ωB97M-V//ωB97X-D3(BJ) run on the gas-phase dissociation n-C3F7OCH3⁺ (in loosely held pieces) → CF3CF2CF2OCH2 + H⁺, parent molecule: heptafluoropropyl methyl ether (remark: not checked against measurements) finished: D(0 K) = 6.76 eV
ωB97M-V//ωB97X-D3(BJ) run on the gas-phase dissociation AuMe⁻ → Au⁻ + CH3 (remark: not checked against measurements) finished: D(0 K) = 1.20 eV
ωB97M-V//ωB97X-D3(BJ) run on the gas-phase dissociation B(CH2SiMe3)Cl2⁺ → B(CH2SiMe3)Cl + Cl⁺ (remark: not checked against measurements) finished: D(0 K) = 8.80 eV
ωB97M-V//ωB97X-D3(BJ) run on gas-phase dissociation ZnMe(hmds)⁺ → ZnMe⁺ + hmds, hmds: bis(trimethylsilyl)amido (remark: not checked against measurements) finished: D(0 K) = 3.39 eV